Calculated properties

Compound & Symmetry & Theory & Average imaginary part of the interband relative permittivity (800–2500 nm) \\
\hline
orthorhombic Ga$_{5}$Rh$_{6}$Ta & Cmmm, orthorhombic & r2SCAN & 22 \\